| crystal | symmetry | functional | average electron effective mass [mₑ] |
|---|---|---|---|
| BeMg7S6Se2 | P3m1, No. 156 | r2SCAN+rVV10 | 0.27 |